Computed values

Compound & Symmetry & Functional & Density of states within about 0.2 eV of the Fermi level [states/eV per atom] & Mean Fermi velocity [10⁵ m/s] \\
\hline
AuCu & R-3m & DFT-LDA & 0.306 & 11.00 \\